Q: What does PBEsol give for the point defect Fe_Pt (site 1 of 2) in a sheet of TiSnPt2Se8 (1 in 6) (remark: doubtful: the moment doesn't fit the electron count, so bands are partly filled on this k-mesh)?
A: The total magnetization of the cell is 0.871 Bohr magnetons and the largest atomic spin magnetic moment is 0.671 Bohr magnetons.

Q: What does LDA give for the point defect Ni_Li in a sheet of LiH2N (12.5% Ni)?
A: The total magnetization of the cell is 1 Bohr magnetons and the largest atomic spin magnetic moment is 0.814 Bohr magnetons.

Q: What does LDA give for the neutral point defect S_Ag in KMgAgS2 [P2/c, No. 13] (40-atom cell)?
A: The total magnetization of the cell is 1 Bohr magnetons and the largest atomic spin magnetic moment is 0.216 Bohr magnetons.

Q: What does PBEsol give for the neutral point defect V_Li (4-fold site) in Cs2Li2TiO4 [P-1, No. 2] (36-atom cell)?
A: The total magnetization of the cell is 1 Bohr magnetons and the largest atomic spin magnetic moment is 0.142 Bohr magnetons.

Q: What does r2SCAN give for the neutral point defect V_C in ordered Cs0.5Rb0.5C [Pnma, No. 62] (32-atom cell)?
A: The total magnetization of the cell is 2 Bohr magnetons.

Q: What does DD-RSH-CAM give for the point defect Re_Cd in zinc blende cadmium(II) telluride [F-43m, No. 216] (1 in 16) (remark: doubtful)?
A: The total magnetization of the cell is 1 Bohr magnetons and the largest atomic spin magnetic moment is 0.022 Bohr magnetons.

Q: What does PBEsol+U give for the point defect Ti_La (site 2 of 2) in La2YScO6 [R3, No. 146] (1 in 6)?
A: The total magnetization of the cell is 1 Bohr magnetons and the largest atomic spin magnetic moment is 0.851 Bohr magnetons.

Task: estimate the WC result for the neutral point defect V_Al (site 3 of 5) in ordered Ga0.125Al0.875N [Amm2, No. 38] (48-atom cell) (remark: doubtful).
Answer: total magnetization of the cell 0.028 Bohr magnetons and largest atomic spin magnetic moment 0.003 Bohr magnetons

Task: estimate the LDA result for the neutral point defect V_La (next to 6 Se) in ordered La2S0.5Se2.5 [Immm, No. 71] (30-atom cell) (remark: doubtful: the moment doesn't fit the electron count, so bands are partly filled on this k-mesh).
Answer: total magnetization of the cell 0.634 Bohr magnetons and largest atomic spin magnetic moment 0.061 Bohr magnetons

Q: What does MS0 give for the neutral point defect H_i in rubidium bisulfide [Cmcm, No. 63] (24-atom cell)?
A: The total magnetization of the cell is 1 Bohr magnetons and the largest atomic spin magnetic moment is 0.485 Bohr magnetons.

Task: estimate the HSE06 result for Ge substituting for Sb in SrMn2Sb2 [P-3m1] (1 in 12) (remark: doubtful).
Answer: total magnetization of the cell 0.000 Bohr magnetons and largest atomic spin magnetic moment 4.400 Bohr magnetons

Task: estimate the PBEsol result for a neutral Cd vacancy (site 2 of 4) in Cd4Zn3S6Se [R3m] (42-atom cell) (remark: doubtful).
Answer: total magnetization of the cell 0.491 Bohr magnetons and largest atomic spin magnetic moment 0.086 Bohr magnetons

Q: What does rev-vdW-DF2 give for the point defect Ga_Zn in ilmenite-type zinc metatitanate (1 in 8)?
A: The total magnetization of the cell is 0.998 Bohr magnetons and the largest atomic spin magnetic moment is 0.126 Bohr magnetons.

Q: What does LDA give for Sr substituting for Rb (next to 3 Bi and 6 K) in Rb2K4SbBi [P-6m2] (25% Sr) (remark: doubtful)?
A: The total magnetization of the cell is 0.000 Bohr magnetons and the largest atomic spin magnetic moment is 0.000 Bohr magnetons.

Q: What does HSE06 give for Cd substituting for Ni in Fe2PtNiN [P4/mmm] (1 in 6)?
A: The total magnetization of the cell is 39.63 Bohr magnetons and the largest atomic spin magnetic moment is 3.257 Bohr magnetons.

Task: estimate the r2SCAN result for Al substituting for Ge in GeSi6 [R-3m] (1 in 8) (remark: doubtful).
Answer: total magnetization of the cell 0.481 Bohr magnetons and largest atomic spin magnetic moment 0.047 Bohr magnetons